Simulation summary

| Crystal | Space group | System | Theory | Remark | Result |
|---|---|---|---|---|---|
| monoclinic lanthanum disulfide | - | - | r2SCAN+rVV10 | - | modulus of rigidity (G) 41 GPa; elastic modulus (E) 105 GPa |
| PdCu2Be3 | P-3m1 | - | r2SCAN meta-GGA | - | density 7.09 g/cm³; decomposition energy (negative if stable) 20 meV per atom; cohesive energy 4.13 eV/atom; density of states at the Fermi level 0.27 per eV per atom |
| Cs2B12H12 | Fm-3 | - | r2SCAN meta-GGA | - | hole self-trapping energy 0.74 eV; ε_STH − ε_VBM 1.75 eV |
| hexagonal barium platinate | P6₃/mmc | - | r2SCAN meta-GGA | - | ΔHf -1.69 eV/atom |
| cubic Pb₃WN₄ | I4̄3m | - | HSE06 with spin-orbit coupling where it matters, averaged at 300 K, over all directions | - | average effective mass of holes with the HSE06 hybrid functional 0.89 m₀ |
| cubic Sr₂HfSiO₆ | Fm3̄m | - | r2SCAN, of the electrons alone, at long wavelengths | - | optical anisotropy Δn 0.000; refractive index (RI) 1.983 |
| Er2OsPd | Fm-3m | - | r2SCAN meta-GGA | 4f moments left out | magnetic moment per atom 0.00 μ_B/atom |
| cubic CeGd₃O₆ | Ia3̄ | - | r2SCAN meta-GGA | - | mean atomic volume 16.2 Å3/atom |
| monoclinic Ca₂InNb₃O₁₀ | P2₁/m | - | r2SCAN meta-GGA | - | ΔHf -2.90 eV/atom |
| monoclinic CrCoSi₂ | P2₁ | - | r2SCAN meta-GGA | - | density 6.14 g/cm³; decomposition energy (negative if stable) 91 meV per atom; cohesive energy 4.66 eV/atom; density of states at the Fermi level 0.42 per eV per atom |
| triclinic Bi₇As₉O₂₄ | P1 | - | r2SCANh | - | mean atomic volume 16.2 Å3/atom |
| tetragonal SrLa₉Al₂N₈ | P4mm | - | r2SCAN meta-GGA | - | modulus of rigidity (G) 50 GPa; elastic modulus (E) 125 GPa |
| tetragonal HgBeS₂(110) surface | I4̄2d | - | band alignment in G0W0 (on r2SCAN's bands) | - | ionization energy (G0W0) 7.06 eV; EA (G0W0, most stable surface) 4.23 eV |
| cubic BaLaPt₄ | F4̄3m | face: (1 0 0) | a learned potential, on slabs that it relaxed and DFT didn't | - | mean surface energy γ of the equilibrium morphology (slabs relaxed by ML force field, not by DFT) 1.44 J m⁻²; area fraction of the dominant facet family in the Wulff shape (MLIP-relaxed slabs, no DFT relaxation) 33 %; flatness of the Wulff construction from slabs optimized with a machine-learned interatomic potential and not with DFT 1; elongation of the equilibrium crystal shape from slabs relaxed with a machine-learned potential rather than DFT 1; equilibrium morphology sphericity (slabs optimised by ML potential, not by DFT) 0.98; {100} contribution to the surface area of the equilibrium crystal shape (ECS), from slabs optimized with an ML potential rather than DFT 20 % |
| monoclinic Sc₄Zr₂Nb₄GeC₈ | P2/m | - | revTPSS | - | ΔHf -0.77 eV/atom |
| tetragonal cobalt(II) telluride | P4/nmm | - | DFT-LDA | - | bulk modulus 54 GPa |
| cubic La₃Cu₃Bi₄ | I4̄3d | - | r2SCAN+rVV10 | - | mean atomic volume 25.2 Å3/atom |
| CuInSnS4 | Imma | - | r2SCAN meta-GGA | - | mean atomic volume 20.8 Å3/atom |
| orthorhombic MgRhIr₂AlGe | Pnma | - | r2SCAN meta-GGA | - | mean atomic volume 13.8 Å3/atom |
| orthorhombic MnGaN₂ | Pna2₁ | - | r2SCAN meta-GGA | - | bulk modulus 172 GPa |
| orthorhombic Mn₂GaB₂ | Cmmm | - | r2SCAN meta-GGA | - | bulk modulus 137 GPa |
| Ta3Re4Al | I4/mmm | (104) surface | r2SCAN meta-GGA | - | E_surf 3.39 J m⁻² |
| Sr2HgTeO6 | P21/c | - | r2SCAN meta-GGA | - | modulus of rigidity (G) 37 GPa; elastic modulus (E) 98 GPa |
| cubic Ba₈Ca₃HgSe₄O₂₄ | Pm3̄m | - | r2SCAN meta-GGA | - | density 6.34 g/cm³; decomposition energy (negative if stable) 41 meV per atom; cohesive energy 4.73 eV/atom |